Calculated properties

Crystal	Space group	Case	Functional	Result	experiment
(202̄1) hexagonal Mo₂Co₃Si surface	P6₃/mmc, No. 194	NM calculation	PBEsol	specific surface energy 3.11 J/m2	-
Ba4MgSn11O16	Pm	(001) surface	r2SCAN	specific surface energy 0.39 J/m2	-
(102) monoclinic C₆Te₂F₁₂ surface	P2₁/c, No. 14	-	r2SCAN+rVV10	specific surface energy 0.14 J/m2	-
cubic perovskite CsCaF3	Pm-3m	-	r2SCAN+U, scaled to measurement	Mn²⁺ emission energy (r2SCAN+U) 2.22 eV	-
arsenopyrite-type RuAsS	-	-	r2SCAN+rVV10	ρ_calc 7.15 g/cm³; formation energy with respect to competing phases -17 meV/atom; cohesive energy 4.89 eV atom⁻¹	density 7.08 g/cm³ (ruarsite)
Ra3Ti2O7	Fmm2	(010) surface	r2SCAN	specific surface energy 0.32 J/m2	-
tetragonal Cd₂SnSiAs₄	I4̄, No. 82	mercury dopant on a tin site	the study of a defect (r2SCAN+rVV10, along one configuration coordinate)	defect emission linewidth (FWHM) at T = 300 K 0.17 eV	-
monoclinic ordered Sc₀.₂₅Al₀.₇₅N	Cm, No. 8	-	r2SCAN	ΔEf -1.61 eV atom⁻¹	-